Simulation summary

With r2SCAN meta-GGA, we obtain for an O atom (bonded to 3 In and 1 Zn; 2.86 Å from the defect) at an O vacancy holding one H (charge +1; as H on metal; the missing O was bonded to 1 In, 1 Ga and 2 Zn; nearest metals Ga at 1.9 Å, In at 2.3 Å, Zn at 2.6 Å, Zn at 3.1 Å and In at 3.6 Å) in amorphous-phase InGaZnO$_4$ (remark: not checked against measurements; a learned potential made the glass; includes a lasting rearrangement of the glass; without the cell's charged background, about 0.2 eV higher per unit of positive charge; with the core hole its sign may differ) an initial-state O 1s core-level binding energy shift relative to the O average in the defect-free film of -0.48 eV and an initial-state O 1s core-level shift (CLS) from the same atom's binding energy in the pristine structure of -0.08 eV.